Within r2SCAN+rVV10, the band of the Si-Cl stretch of Cl bonded to Si (the lower in wavenumber of 2 such; 2 modes per cell) at the reacting site after the step SiH2Cl2(g) → SiH2Cl* + Cl* (at the two atoms of one dimer (bare Si and bare C)) on otherwise H-covered Si(001)-2×1 (2.4 nm² cell) (remark: the product may have lower forms) is found to have a mean length of the bonds involved in the stretch of 2.061 Å and a Cartesian spring constant between the bonded atoms along the internuclear axis of 14.2 eV/Å². The band of the Si-O stretch of OH bonded to Si (mixed with the motion of the slab's own bonds; one mode per cell) at the reacting site before the step O-SiH3* + H2O → O-SiH2(OH)* + H2 (earlier: SiH3(NiPr2) binds at O-H and loses NiPr2 as HNiPr2) on α-cristobalite SiO2(101) surface with 4.9 single silanol groups per nm² (lateral cell size 1.6 nm²) was studied in PBEsol, where its mean length of the bonds involved in the stretch equals 1.638 Å.